Computed values

Crystal & Symmetry & Theory & Density of states within about 0.4 eV of the Fermi level [states/eV per atom] \\
\hline
Ti2HfTaC2N2 & C2/m & PBEsol & 0.333 \\